{"formula": "F at the Σ3 (111)[1-10] symmetric tilt grain boundary in fcc Rh", "case": "one solute atom per 0.75 nm²", "xc": "PBEsol", "remark": "the same calculation in r2SCAN missed its lab check", "solute binding energy at the most stable site relative to a substitutional site in bulk Rh, negative if bound [eV]": -0.18}